Relaxed structures from a DFT study of Al on Si's site near the interface of SiO2 on the polar faces of Al0.25Ga0.75N

They can include metastable forms and reference structures, such as a clean host or a free molecule. Learned potentials proposed many of the starting structures, and made any amorphous part.

A periodic cell (Al21Ga59H6N75O73Si32, net moment 1 μB), relaxed in HSE06:
266
Lattice="11.4786 0 0 -0.4415 11.4701 0 0.8757 -0.6175 24.9292" pbc="T T T"
N 8.498 7.169 0.485
N 2.305 8.823 0.464
N 4.624 11.052 0.605
N 9.407 4.147 0.702
N 3.296 5.702 0.738
N 0.165 6.432 0.725
N 5.423 7.918 0.705
N 6.242 4.88 0.76
N 1.888 0.405 0.885
N 10.374 1.125 0.95
N 7.228 1.891 0.887
N 1.037 3.381 0.869
N 10.761 9.551 0.857
N 7.784 10.304 0.86
N 4.138 2.681 0.971
Ga 10.296 7.7 1.239
Ga 4.096 9.287 1.228
Ga 3.75 0.835 1.33
Ga 8.031 5.399 1.254
Ga 1.924 7.02 1.281
Ga 7.223 8.495 1.313
Al 1.059 10.053 1.289
Ga 6.795 0.07 1.361
Ga 9.015 2.383 1.42
Ga 2.791 3.959 1.441
Ga 11.158 4.686 1.354
Al 5.021 6.159 1.389
Al 9.489 10.842 1.44
Al 0.596 1.642 1.472
Ga 5.913 3.158 1.513
N 8.039 5.438 3.248
N 10.277 7.707 3.221
N 4.11 9.213 3.232
N 1.107 9.969 3.21
N 6.779 0.074 3.312
N 3.731 0.841 3.301
N 0.631 1.631 3.335
N 11.173 4.678 3.299
N 5.009 6.205 3.29
N 1.975 7 3.269
N 7.164 8.468 3.264
N 9.448 10.78 3.317
N 8.978 2.393 3.363
N 5.914 3.192 3.425
N 2.811 3.985 3.375
Ga 1.954 0.313 3.882
Ga 10.327 1.108 3.932
Ga 9.394 4.199 3.932
Al 6.325 4.963 3.925
Al 3.265 5.737 3.918
Ga 0.167 6.469 3.883
Ga 8.518 7.208 3.901
Al 5.428 7.975 3.87
Al 2.388 8.745 3.89
Ga 10.786 9.486 3.865
Ga 7.665 10.258 3.918
Ga 4.579 11.005 3.924
Ga 7.214 1.858 3.974
Ga 4.126 2.642 3.953
Ga 1.033 3.424 3.954
N 1.942 0.323 5.829
N 6.331 4.959 5.822
N 3.235 5.742 5.822
N 5.421 8.011 5.783
N 2.407 8.721 5.819
N 10.778 9.493 5.816
N 10.322 1.094 5.869
N 7.196 1.823 5.91
N 4.118 2.634 5.893
N 0.997 3.429 5.885
N 9.445 4.2 5.88
N 0.188 6.436 5.86
N 8.529 7.231 5.856
N 7.628 10.292 5.877
N 4.603 10.992 5.89
Al 1.928 6.965 6.429
Al 4.147 9.237 6.449
Ga 9.436 10.762 6.449
Al 6.771 0.07 6.483
Ga 3.703 0.824 6.477
Ga 0.619 1.605 6.471
Ga 8.987 2.381 6.457
Ga 5.902 3.171 6.487
Ga 2.783 3.942 6.456
Al 11.186 4.681 6.459
Ga 8.084 5.449 6.52
Ga 5.016 6.233 6.499
Ga 10.308 7.726 6.469
Ga 7.18 8.491 6.498
Ga 1.058 10.014 6.454
N 11.186 4.647 8.346
N 1.928 6.94 8.338
N 6.768 0.087 8.38
N 3.676 0.863 8.433
N 0.652 1.558 8.415
N 8.983 2.366 8.377
N 5.87 3.209 8.442
N 2.812 3.899 8.391
N 10.283 7.747 8.422
N 4.183 9.211 8.364
N 1.068 10.072 8.419
N 9.445 10.744 8.387
N 8.04 5.425 8.474
N 5.066 6.229 8.493
N 7.141 8.461 8.465
Al 4.121 2.656 8.932
Ga 2.386 8.744 8.911
Al 1.956 0.346 9.036
Ga 10.313 1.08 8.969
Ga 7.214 1.891 9.018
Ga 1.035 3.368 9.035
Ga 9.418 4.144 9.021
Ga 3.284 5.663 9.022
Ga 0.118 6.435 8.956
Ga 7.665 10.262 9.001
Ga 4.569 11.021 9.015
Al 6.324 4.933 9.13
Ga 8.516 7.219 9.112
Al 5.428 7.989 9.146
Ga 10.783 9.516 9.081
N 4.09 2.701 10.77
N 2.362 8.667 10.846
N 10.303 1.092 10.871
N 9.432 4.084 10.935
N 0.161 6.447 10.895
N 7.7 10.27 10.919
N 1.99 0.36 10.982
N 7.262 1.895 10.965
N 0.994 3.282 10.982
N 3.21 5.699 11.004
N 4.537 11.002 11.007
N 6.315 4.912 11.089
N 8.535 7.217 11.059
N 5.346 8.062 11.137
N 10.833 9.551 11.086
Al 1.887 6.931 11.154
Ga 6.8 0.095 11.513
Ga 3.793 0.969 11.455
Al 0.552 1.509 11.546
Ga 11.196 4.63 11.541
Ga 9.438 10.809 11.542
Al 9.028 2.342 11.55
Ga 5.826 3.062 11.567
Ga 2.754 3.868 11.636
Al 3.944 9.315 11.641
Ga 1.183 10.028 11.58
Ga 8.154 5.379 11.661
Ga 10.334 7.716 11.744
Ga 7.219 8.526 11.688
Ga 4.975 6.2 11.783
O 5.104 2.007 13.031
O 2.66 9.738 13.09
O 11.725 0.893 13.154
O 9.349 2.118 13.24
H 2.803 3.77 13.159
O 6.955 -0.064 13.281
O 11.318 4.993 13.317
H 10.54 7.788 13.266
O 8.64 5.184 13.4
O 7.514 8.913 13.456
O 4.978 6.048 13.61
O 9.086 11.022 13.728
Si 10.321 1.052 13.946
Si 7.496 10.407 14.04
Si 10.015 5.179 14.219
Si 5.221 2.32 14.629
O 3.32 7.742 14.618
O 6.367 3.503 14.731
Si 3.013 9.315 14.672
Si 4.131 6.371 14.939
O 4.367 10.146 14.871
O 3.746 2.753 15.126
O 2.968 5.26 15.188
O 10.097 6.494 15.184
O 10.053 3.929 15.308
O 10.669 1.43 15.473
O 1.14 3.267 15.543
O 5.665 1.085 15.56
O 6.904 10.489 15.555
Si 2.666 3.775 15.759
O 7.689 5.767 15.803
O 1.91 9.553 15.824
Si 5.368 10.97 15.841
Si 7.129 4.246 15.95
Si 11.118 2.897 16.051
O 5.022 6.546 16.314
Si 8.945 6.736 16.281
O 8.705 8.334 16.479
O 8.33 3.26 16.555
O 10.966 9.694 16.649
O 6.04 4.295 17.142
Si 0.999 9.397 17.174
O 2.916 3.796 17.333
O 4.847 10.603 17.315
Si 9.521 9.438 17.359
O 10.831 3.021 17.606
O 8.634 10.753 17.639
Si 5.587 5.779 17.661
O 9.388 6.209 17.735
O 1.089 7.928 17.903
Al 9.203 3.048 18.23
O 1.475 10.523 18.255
O 6.861 6.39 18.477
Si 3.102 4.585 18.709
O 4.371 5.594 18.687
O 9.937 8.94 18.846
O 8.737 1.561 18.887
Si 4.921 10.966 18.892
Si 8.455 0.019 18.98
O 1.81 5.52 18.96
Si 8.359 5.864 18.956
O 4.54 0.88 19.126
O 6.9 -0.265 19.184
O 8.484 4.297 19.181
Si 1.355 7.04 19.265
Si 1.699 -0.377 19.772
O 3.403 3.404 19.752
O 4.378 9.692 19.754
O 2.151 1.156 19.981
O 2.566 7.769 20.038
Si 3.626 1.842 20.069
O 11.534 6.852 20.232
Si 9.985 9.868 20.186
O 11.193 10.931 20.161
O 8.838 6.68 20.267
O 8.668 10.763 20.285
Si 3.231 9.072 20.718
O 2.105 10.224 20.835
Si 10.171 7.167 21.039
O 10.141 8.76 21.333
O 4.371 1.912 21.497
O 5.786 -0.256 22.108
O 3.634 8.635 22.237
O 10.074 6.461 22.53
Si 5.253 1.165 22.6
O 5.36 4.194 23.247
O 6.138 8.632 23.194
O 11.475 4.292 23.304
O 1.56 7.308 23.274
O 6.442 1.937 23.389
O 10.216 1.919 23.399
O 8.786 4.104 23.411
O 2.763 4.693 23.365
O 7.395 6.251 23.41
O 1.552 0.864 23.531
Ga 6.023 10.373 23.538
O 8.208 -0.57 23.601
O 4.676 6.606 23.567
O 8.733 8.326 23.567
Si 2.713 8.367 23.563
O 4.128 0.67 23.74
Ga 7.024 3.712 23.733
Ga 1.204 5.565 23.697
Si 8.954 6.739 23.668
O 2.039 9.856 23.698
O 10.341 10.342 23.667
Si 10.215 3.461 23.813
Ga 11.285 0.587 23.896
Si 4.212 5.069 23.866
Si 6.15 7.227 23.858
Si 8.867 9.844 24.021
Si 2.731 -0.06 24.054
H 8.066 1.244 24.792
H 1.942 2.743 24.775
H 11.582 9.032 24.767
H 5.108 2.098 24.887

A periodic cell (Al21Ga59H6N75O73Si32, charge -1), relaxed in HSE06:
266
Lattice="11.4786 0 0 -0.4415 11.4701 0 0.8757 -0.6175 24.9292" pbc="T T T"
N 8.497 7.179 0.486
N 2.305 8.836 0.456
N 4.627 11.063 0.6
N 9.406 4.157 0.7
N 3.296 5.716 0.734
N 0.163 6.444 0.718
N 5.424 7.929 0.701
N 6.24 4.892 0.753
N 1.889 0.417 0.88
N 10.376 1.134 0.942
N 7.229 1.903 0.88
N 1.038 3.394 0.862
N 10.762 9.563 0.853
N 7.787 10.313 0.855
N 4.138 2.694 0.962
Ga 8.03 5.409 1.249
Ga 10.296 7.712 1.235
Ga 4.098 9.3 1.221
Ga 3.752 0.848 1.321
Ga 11.158 4.699 1.347
Ga 1.923 7.034 1.273
Ga 7.224 8.505 1.309
Al 1.06 10.066 1.283
Ga 6.799 0.081 1.352
Ga 9.017 2.393 1.414
Ga 2.792 3.972 1.434
Al 5.022 6.171 1.383
Al 9.491 10.854 1.436
Al 0.597 1.654 1.464
Ga 5.914 3.171 1.506
N 8.041 5.454 3.243
N 10.28 7.724 3.215
N 4.113 9.23 3.225
N 1.11 9.987 3.202
N 6.782 0.091 3.304
N 3.735 0.859 3.293
N 0.635 1.648 3.326
N 11.176 4.695 3.292
N 5.012 6.222 3.283
N 1.978 7.018 3.261
N 7.166 8.485 3.26
N 9.451 10.797 3.311
N 8.981 2.409 3.356
N 5.917 3.209 3.417
N 2.815 4.002 3.366
Ga 1.958 0.331 3.878
Ga 10.332 1.126 3.928
Ga 4.13 2.66 3.95
Ga 1.037 3.441 3.949
Ga 9.398 4.215 3.926
Al 6.328 4.981 3.922
Al 3.268 5.755 3.912
Ga 0.171 6.487 3.877
Ga 8.52 7.226 3.896
Al 5.43 7.992 3.868
Al 2.391 8.764 3.885
Ga 10.79 9.504 3.861
Ga 7.668 10.276 3.915
Ga 4.582 11.023 3.921
Ga 7.217 1.875 3.97
N 1.948 0.345 5.822
N 6.335 4.98 5.816
N 3.242 5.763 5.812
N 0.195 6.459 5.849
N 8.533 7.253 5.848
N 5.425 8.033 5.778
N 2.413 8.747 5.81
N 10.787 9.518 5.808
N 10.33 1.117 5.862
N 7.201 1.844 5.903
N 4.123 2.656 5.886
N 1.004 3.45 5.878
N 9.451 4.222 5.871
N 7.633 10.314 5.871
N 4.609 11.014 5.884
Al 1.937 6.991 6.421
Ga 9.443 10.785 6.446
Al 6.776 0.092 6.484
Ga 3.709 0.846 6.479
Ga 0.628 1.627 6.472
Ga 8.992 2.403 6.454
Ga 5.907 3.194 6.487
Ga 2.789 3.966 6.456
Al 11.193 4.704 6.453
Ga 8.09 5.471 6.517
Ga 5.021 6.254 6.502
Ga 10.314 7.752 6.462
Ga 7.185 8.514 6.497
Al 4.152 9.261 6.451
Ga 1.066 10.039 6.459
N 11.196 4.676 8.334
N 1.942 6.972 8.319
N 6.774 0.113 8.377
N 3.687 0.893 8.427
N 0.665 1.584 8.412
N 8.991 2.391 8.369
N 5.879 3.235 8.436
N 2.821 3.928 8.387
N 10.29 7.781 8.405
N 4.189 9.239 8.362
N 1.08 10.103 8.421
N 9.454 10.771 8.377
N 8.048 5.451 8.465
N 5.073 6.254 8.492
N 7.147 8.489 8.458
Al 4.129 2.684 8.937
Ga 0.131 6.472 8.94
Ga 2.393 8.768 8.921
Ga 10.323 1.105 8.967
Ga 7.221 1.916 9.02
Ga 1.042 3.398 9.037
Ga 9.43 4.171 9.017
Ga 3.286 5.694 9.029
Ga 7.675 10.29 9.002
Ga 4.573 11.05 9.027
Al 1.974 0.378 9.052
Al 6.334 4.959 9.136
Ga 8.528 7.247 9.105
Al 5.435 8.017 9.149
Ga 10.791 9.547 9.087
N 4.103 2.737 10.767
N 10.314 1.121 10.86
N 9.448 4.11 10.921
N 0.169 6.499 10.858
N 2.372 8.696 10.855
N 7.715 10.299 10.913
N 2.017 0.4 10.996
N 7.268 1.921 10.964
N 1.001 3.317 10.979
N 3.213 5.734 11.004
N 8.549 7.249 11.04
N 4.545 11.031 11.008
N 6.33 4.938 11.091
N 5.356 8.089 11.132
N 10.845 9.591 11.08
Al 1.886 6.962 11.187
Ga 6.811 0.117 11.514
Ga 3.83 1.018 11.522
Al 0.56 1.541 11.548
Al 9.041 2.372 11.542
Ga 11.207 4.683 11.533
Ga 5.835 3.088 11.575
Ga 2.761 3.9 11.639
Ga 1.195 10.067 11.586
Ga 9.45 10.845 11.567
Ga 8.178 5.412 11.669
Ga 10.345 7.745 11.746
Ga 7.233 8.55 11.676
Al 3.955 9.346 11.655
Ga 4.986 6.224 11.791
O 5.072 1.963 13.006
O 11.717 0.909 13.142
O 2.688 9.755 13.107
O 9.336 2.117 13.221
H 2.828 3.791 13.159
O 11.399 5.193 13.25
O 6.945 -0.08 13.277
H 10.543 7.865 13.266
O 8.729 5.26 13.368
O 7.538 8.917 13.439
O 4.987 6.061 13.606
O 9.091 11.035 13.696
Si 10.318 1.079 13.953
Si 7.509 10.406 14.031
Si 10.105 5.222 14.209
Si 5.214 2.264 14.629
O 3.247 7.679 14.579
O 6.367 3.411 14.743
Si 3.006 9.262 14.684
Si 4.136 6.354 14.945
O 4.405 10.004 14.923
O 3.735 2.692 15.107
O 10.202 3.949 15.17
O 3.017 5.206 15.208
O 10.104 6.512 15.215
O 5.599 0.987 15.524
O 10.664 1.429 15.472
O 6.933 10.47 15.547
O 1.177 3.203 15.582
Si 2.686 3.722 15.779
O 1.892 9.523 15.824
O 7.737 5.58 15.871
Si 5.385 10.901 15.852
Si 11.098 2.929 16.034
Si 7.137 4.037 16.069
O 5.021 6.613 16.307
Si 8.937 6.615 16.322
O 8.655 8.221 16.548
O 10.921 9.615 16.646
O 8.13 2.998 16.706
O 5.891 4.29 17.093
Si 0.962 9.358 17.167
O 4.905 10.562 17.345
O 2.955 3.755 17.35
Si 9.486 9.34 17.386
O 10.765 3.045 17.576
Si 5.58 5.777 17.627
O 8.598 10.651 17.696
O 9.423 6.131 17.782
O 1.091 7.897 17.907
Al 9.102 2.948 18.172
O 1.425 10.501 18.242
O 6.874 6.328 18.467
Si 3.131 4.579 18.701
O 4.359 5.632 18.674
O 9.975 8.873 18.868
Si 4.946 10.963 18.911
Si 8.485 -0.031 19.042
O 8.914 1.47 19.024
O 1.821 5.491 18.958
Si 8.361 5.769 18.968
O 4.523 0.857 19.118
O 6.905 -0.209 19.239
O 8.458 4.212 19.217
Si 1.36 7.005 19.262
Si 1.674 -0.388 19.756
O 3.424 3.403 19.763
O 4.395 9.685 19.77
O 2.136 1.146 19.963
O 2.562 7.756 20.043
Si 3.613 1.832 20.051
O 11.552 6.793 20.246
Si 9.996 9.802 20.204
O 11.177 10.9 20.184
O 8.841 6.609 20.285
O 8.639 10.626 20.333
Si 3.227 9.066 20.704
O 2.102 10.219 20.812
Si 10.178 7.108 21.03
O 10.181 8.697 21.351
O 4.351 1.891 21.49
O 5.785 -0.255 22.107
O 3.626 8.643 22.236
O 10.084 6.434 22.548
Si 5.248 1.166 22.589
O 5.354 4.194 23.248
O 6.142 8.639 23.192
O 11.488 4.276 23.31
O 1.55 7.32 23.279
O 6.439 1.942 23.378
O 10.204 1.918 23.408
O 8.786 4.106 23.415
O 2.76 4.71 23.363
O 7.398 6.255 23.412
O 1.553 0.879 23.53
Ga 6.028 10.38 23.531
O 8.212 -0.563 23.603
O 4.683 6.612 23.561
O 8.737 8.328 23.564
Si 2.704 8.38 23.555
O 4.131 0.672 23.741
Ga 7.022 3.715 23.719
Ga 1.195 5.575 23.686
Si 8.959 6.74 23.665
O 2.028 9.868 23.696
O 10.345 10.345 23.661
Si 10.214 3.462 23.811
Ga 11.285 0.59 23.884
Si 4.21 5.08 23.861
Si 6.154 7.234 23.853
Si 2.731 -0.049 24.049
Si 8.871 9.848 24.013
H 8.07 1.256 24.785
H 1.941 2.758 24.767
H 11.583 9.043 24.763
H 5.108 2.11 24.878

A periodic cell (Al21Ga59H6N75O73Si32, charge -1), relaxed in HSE06:
266
Lattice="11.4786 0 0 -0.4415 11.4701 0 0.8757 -0.6175 24.9292" pbc="T T T"
N 8.498 7.168 0.488
N 2.306 8.828 0.454
N 4.624 11.056 0.593
N 9.408 4.15 0.69
N 6.245 4.883 0.749
N 3.301 5.706 0.722
N 0.168 6.435 0.711
N 5.425 7.923 0.694
N 10.759 9.555 0.845
N 7.787 10.312 0.849
N 1.887 0.411 0.871
N 10.374 1.125 0.933
N 7.229 1.896 0.872
N 1.038 3.384 0.853
N 4.138 2.685 0.955
Ga 10.3 7.703 1.237
Ga 4.098 9.293 1.226
Ga 3.748 0.84 1.324
Ga 11.16 4.689 1.349
Ga 8.033 5.398 1.259
Ga 1.928 7.023 1.276
Ga 7.224 8.502 1.311
Al 1.058 10.059 1.28
Ga 6.795 0.077 1.356
Ga 9.015 2.385 1.414
Ga 2.792 3.962 1.431
Al 5.024 6.162 1.383
Al 9.49 10.846 1.44
Al 0.596 1.647 1.464
Ga 5.912 3.161 1.506
N 8.041 5.44 3.241
N 10.28 7.709 3.208
N 4.113 9.218 3.217
N 1.109 9.974 3.194
N 6.779 0.082 3.3
N 3.733 0.847 3.286
N 0.632 1.637 3.323
N 8.979 2.398 3.35
N 11.177 4.681 3.287
N 5.012 6.207 3.278
N 1.98 7.001 3.255
N 7.166 8.474 3.253
N 9.45 10.786 3.307
N 5.915 3.198 3.411
N 2.815 3.989 3.358
Ga 1.957 0.319 3.879
Ga 10.329 1.116 3.93
Ga 9.399 4.201 3.931
Al 6.327 4.965 3.928
Al 3.269 5.736 3.917
Ga 0.171 6.471 3.88
Ga 8.52 7.213 3.896
Al 5.43 7.978 3.865
Al 2.39 8.748 3.88
Ga 10.788 9.491 3.858
Ga 7.664 10.266 3.915
Ga 4.579 11.013 3.923
Ga 7.214 1.867 3.975
Ga 4.129 2.648 3.953
Ga 1.041 3.429 3.955
N 1.946 0.329 5.816
N 6.335 4.96 5.817
N 3.242 5.735 5.814
N 0.193 6.439 5.845
N 8.532 7.236 5.84
N 5.424 8.014 5.767
N 2.411 8.722 5.795
N 10.78 9.499 5.797
N 10.323 1.105 5.857
N 7.195 1.833 5.901
N 4.123 2.64 5.879
N 1.011 3.436 5.88
N 9.453 4.206 5.869
N 7.628 10.3 5.863
N 4.603 10.999 5.876
Al 1.938 6.965 6.42
Al 4.149 9.241 6.44
Ga 1.063 10.016 6.442
Ga 9.438 10.77 6.441
Al 6.771 0.079 6.483
Ga 3.706 0.838 6.488
Ga 0.623 1.613 6.469
Ga 8.985 2.39 6.462
Ga 5.897 3.177 6.509
Ga 2.799 3.937 6.486
Al 11.195 4.683 6.461
Ga 8.089 5.454 6.519
Ga 5.02 6.236 6.506
Ga 10.312 7.732 6.46
Ga 7.182 8.497 6.492
N 11.198 4.649 8.34
N 1.942 6.935 8.312
N 4.183 9.211 8.335
N 6.767 0.1 8.365
N 3.678 0.878 8.427
N 0.653 1.566 8.398
N 8.982 2.382 8.373
N 2.839 3.885 8.421
N 10.289 7.754 8.399
N 7.145 8.471 8.446
N 1.072 10.066 8.389
N 9.447 10.755 8.367
N 5.869 3.22 8.454
N 8.051 5.436 8.46
N 5.073 6.235 8.485
Ga 0.133 6.446 8.943
Ga 2.391 8.738 8.9
Al 1.956 0.344 9.022
Ga 10.313 1.091 8.96
Ga 7.209 1.903 9.036
Al 4.145 2.643 9.034
Ga 1.049 3.369 9.05
Ga 9.426 4.16 9.029
Ga 3.293 5.664 9.038
Ga 7.664 10.276 8.99
Ga 4.56 11.024 9.016
Al 6.338 4.946 9.146
Ga 8.523 7.231 9.104
Al 5.431 8.001 9.138
Ga 10.784 9.525 9.067
N 2.364 8.66 10.824
N 1.946 0.335 10.919
N 10.296 1.11 10.852
N 4.148 2.654 10.884
N 9.444 4.109 10.939
N 0.173 6.465 10.862
N 7.701 10.287 10.898
N 7.261 1.906 10.966
N 1.014 3.282 10.99
N 3.224 5.699 11.009
N 8.551 7.248 11.037
N 4.528 10.981 10.952
N 6.353 4.96 11.077
N 5.357 8.073 11.109
N 10.821 9.562 11.055
Al 1.895 6.928 11.182
Ga 6.769 0.098 11.469
Al 0.557 1.499 11.527
Al 9.023 2.361 11.533
Ga 11.219 4.647 11.538
Ga 1.176 10.023 11.539
Ga 9.435 10.83 11.532
Ga 3.717 0.893 11.582
Al 3.949 9.32 11.632
Ga 5.883 3.128 11.69
Ga 2.791 3.846 11.676
Ga 8.183 5.421 11.688
Ga 10.344 7.73 11.723
Ga 7.223 8.545 11.669
Ga 4.998 6.219 11.77
O 11.705 0.884 13.125
O 2.69 9.663 13.079
O 6.885 -0.083 13.241
O 9.367 2.188 13.215
H 2.79 3.847 13.201
H 10.584 7.859 13.236
O 11.402 5.141 13.266
O 3.859 0.94 13.368
O 8.735 5.372 13.415
O 7.534 8.942 13.431
O 5.723 2.853 13.476
O 4.991 6.196 13.598
O 9.052 11.08 13.685
Si 10.31 1.101 13.915
Si 7.476 10.44 14.004
Si 10.123 5.287 14.221
Si 4.755 1.877 14.322
O 3.138 7.686 14.657
Si 2.999 9.286 14.671
Si 4.119 6.423 14.921
O 4.438 9.924 14.952
O 3.737 2.716 15.245
O 3.062 5.24 15.222
O 10.238 6.636 15.184
O 10.191 4.084 15.291
O 5.544 0.987 15.44
O 10.668 1.498 15.429
O 1.185 3.291 15.536
O 6.936 10.523 15.535
Si 2.701 3.772 15.789
O 1.913 9.629 15.836
Si 5.373 10.93 15.816
Si 11.142 2.978 15.974
O 7.979 5.723 16.075
O 5.023 6.728 16.28
Si 9.135 6.885 16.306
O 8.765 8.473 16.441
O 8.14 2.868 16.593
O 10.98 9.853 16.714
Si 7.575 4.318 16.811
O 6.003 4.455 17.074
Si 1.016 9.488 17.187
O 4.943 10.628 17.345
O 2.88 3.851 17.379
Si 9.52 9.579 17.377
O 10.851 2.993 17.552
Si 5.555 5.94 17.593
O 8.627 10.885 17.729
O 9.566 6.557 17.842
O 1.07 8.007 17.915
Al 9.21 2.803 18.012
O 1.504 10.58 18.303
O 8.313 4.447 18.43
O 6.858 6.566 18.431
Si 3.126 4.659 18.717
O 4.377 5.702 18.659
Si 8.378 6.064 18.82
Si 5.38 -0.435 18.899
O 9.892 9.011 18.854
O 1.84 5.6 19
Si 8.465 0.091 19.116
O 4.501 0.92 19.111
O 8.848 1.629 19.17
O 6.893 -0.111 19.274
Si 1.357 7.115 19.267
Si 1.71 -0.316 19.811
O 3.452 3.483 19.774
O 4.412 9.749 19.769
O 2.123 1.236 19.997
Si 3.615 1.902 20.062
O 2.538 7.88 20.052
O 11.534 6.88 20.234
Si 9.974 9.87 20.226
O 11.216 10.897 20.236
O 8.864 6.441 20.303
O 8.657 10.758 20.383
Si 3.255 9.154 20.734
O 2.168 10.341 20.88
Si 10.167 7.111 21.045
O 10.05 8.698 21.318
O 4.374 1.93 21.488
O 5.785 -0.25 22.106
O 3.648 8.673 22.246
O 10.08 6.445 22.548
Si 5.246 1.171 22.59
O 5.374 4.215 23.225
O 6.155 8.635 23.178
O 11.48 4.29 23.292
O 2.772 4.694 23.349
O 1.578 7.304 23.254
O 6.437 1.945 23.378
O 10.219 1.921 23.386
O 8.788 4.098 23.391
O 7.399 6.255 23.404
O 1.548 0.864 23.513
Ga 6.02 10.375 23.535
O 8.206 -0.57 23.59
O 4.677 6.617 23.554
O 8.742 8.323 23.573
Si 2.718 8.374 23.56
O 10.336 10.343 23.63
O 4.119 0.672 23.724
Ga 7.026 3.714 23.735
Ga 1.213 5.564 23.691
Si 8.956 6.738 23.681
O 2.021 9.854 23.699
Si 10.218 3.462 23.805
Ga 11.283 0.585 23.885
Si 4.218 5.077 23.854
Si 6.153 7.234 23.852
Si 2.725 -0.059 24.042
Si 8.867 9.848 24.012
H 8.068 1.247 24.778
H 1.941 2.746 24.76
H 11.58 9.037 24.756
H 5.108 2.099 24.872
